Computed values

With rev-vdW-DF2, we obtain for adsorbed cyclo-C(CH)CHCHCHCH on the (111) surface of rhodium a sum of net atomic Bader charges over the adsorbate of -0.32 e, an adsorbate-induced work function change, one adsorbate per 1.01 nm² of -0.87 eV and a top harmonic vibrational frequency of the adsorbed species of 3102 cm⁻¹.

With rev-vdW-DF2, we obtain for CH3* on CH3C-precovered Ir(111), 5.8 CH3C nm⁻² (in-plane cell area 1.03 nm²) a sum of net atomic Bader charges over the adsorbate of -0.17 e, a change in surface work function after adsorption of -0.01 eV and a top harmonic vibrational frequency of the adsorbed species of 3021 cm⁻¹.

Calculations on the SiCl3 adsorbate on Mo(110) with rev-vdW-DF2 (remark: some starts fell apart, so it may be short-lived) yield a sum of net atomic Bader charges over the adsorbate of -0.64 e, an adsorbate-induced work function change, one adsorbate per 1.12 nm² of 0.15 eV and a top harmonic vibrational frequency of the adsorbed species of 506 cm⁻¹.

With r2SCAN+rVV10, we obtain for Si2H6 adsorbed on α-cristobalite SiO2(101) with 2.4 OSiMe3 and 2.4 OH per nm² (coverage 0.61 per nm², intact) (remark: one of several forms of this termination; some Bader basins are ill defined) an adsorbate charge state from Bader charge analysis (net charge, electron gain negative) of 0.02 e.

Calculations on benzotriazole adsorbed on Si(100)-(2×1), with one H on each dimer atom (coverage 0.85 per nm², intact) with r2SCAN+rVV10 yield an adsorbate charge state from Bader charge analysis (net charge, electron gain negative) of 0.00 e and an E_vac(after adsorption) − E_vac(before adsorption) of 0.00 eV.

Calculations on Ru(CO)2 adsorbed on the Ru(0001) surface precovered with 3.9 × 10^14 N atoms/cm² (in-plane cell area 1.02 nm²) with rev-vdW-DF2 (remark: the search may have missed a lower arrangement of the layer) yield a sum of net atomic Bader charges over the adsorbate of 0.21 e, a change in surface work function after adsorption of 0.00 eV and a top harmonic vibrational frequency of the adsorbed species of 1990 cm⁻¹.

Calculations on the CH2N(CH2)CHC(CH2)O adsorbate on Cu(111) with rev-vdW-DF2 yield a sum of net atomic Bader charges over the adsorbate of -0.74 e, an adsorbate-induced work function change, one adsorbate per 0.9 nm² of -0.69 eV and a top harmonic vibrational frequency of the adsorbed species of 3131 cm⁻¹.

Calculations on SiMe3(OH) adsorbed on hydroxylated α-Al2O3(0001), with 15.3 bridging OH per nm² (molecular adsorption, coverage 0.73 nm⁻²) with r2SCAN+rVV10 yield an adsorbate charge state from Bader charge analysis (net charge, electron gain negative) of -0.04 e and an E_vac(after adsorption) − E_vac(before adsorption) of 0.17 eV.